{"compound": "LiCu15P16N32", "space_group": "I-4", "method": "r2SCANh", "net magnetic moment [μB per atom]": 0.00}
{"compound": "PdRu11O48", "space_group": "C2", "method": "r2SCAN+rVV10", "remark": "the magnetic order is undecided", "net magnetic moment [μB per atom]": 0.03}
{"compound": "Zr6O2N", "space_group": "P-31m", "system": "(10-10) surface plane", "method": "r2SCAN", "surface energy [J/m²]": 1.80}
{"compound": "Ti2C", "space_group": "R-3m", "system": "(0001) surface", "method": "the study of a molecule's splitting in DFT (r2SCAN, on a path from the gas that only a learned potential relaxed)", "remark": "on (0001)", "barrier to splitting gaseous H2O in r2SCAN [eV]": 0.00}